Computed values

formula; theory; remark; desorption rate constant at 200 °C, log10(k/s⁻¹); desorption rate constant at 300 °C, log10(k/s⁻¹); desorption rate constant at 400 °C, log10(k/s⁻¹)
SiBr3CH3 adsorbed on Si-terminated ZrSi2(021) (axes c < a < b); detailed balance with unit sticking on optB88-vdW//rev-vdW-DF2; the same calculation in rev-vdW-DF2 missed its lab check on binding energies; 10.9; 11.8; 12.5